First-principles data

Within GGA-PBEsol, neutral antisite lead on the tin sublattice (next to 6 S) in Pb3SnS3Se [Cm] (pure-element reservoirs, 48-atom supercell) is found to have a formation energy of -0.19 eV.
A silver substitutional on indium in La3RuIn [R3c] (1 out of 6) was studied in r²SCAN, where its substitution energy equals 1.10 eV.
Within LAK, N substituting for C in Nb4InC2Se [P-6m2] (25% N) is found to have a density of states within about 0.4 eV of the Fermi level of 0.450 states/eV per atom.
Within GGA-PBEsol, the (11-20) surface plane of AlNbC2 [R-3m] (thickness t = 9.3 Å) is found to have a work function of 4.46 eV.